DFT results

amorphous HfO2 with 6.7 OH per nm², full inhibitor layer of benzaldehyde (bound by benzaldehyde → benzaldehyde*), 1.19 nm² cell, 0.8 molecules per nm² by r²SCAN+rVV10 (remark: one more molecule would fit; one patch of a glass that a learned potential made; this layer may not form) → mean d_O-Hf at the adsorbate-surface interface 2.36 Å, mean qB of the largest adsorbed fragment of each molecule 0.02 e, dipole moment change per cell with respect to the uninhibited surface (positive end outward = positive) 0.33 e Å
gaseous Ru(MeCp), name: (methylcyclopentadienyl)ruthenium by ωB97X-D3(BJ) → min. Ru-C distance (centre to ligand) 2.090 Å, maximum Ru–C distance (central atom to ligand) 2.168 Å
the gas-phase dissociative electron attachment e⁻ + GaCl2(NEtMe) → GaCl(NEtMe) + Cl⁻ by ωB97M-V//ωB97X-D3(BJ) (remark: not checked against measurements) → thermochemical threshold Eth(0 K) 0.76 eV
CoSi₂ (cobalt disilicide) (Fm-3m), CaF2-type, uniaxial tensile stress along [111] superimposed on a fixed hydrostatic pressure of 4 GPa, other stresses relaxed, stress and strain measured from the pressurized state by r²SCAN (remark: the structure may change to another form before the highest stress) → [1-10] lateral strain at a longitudinal tensile strain of 22.5% -5.3 %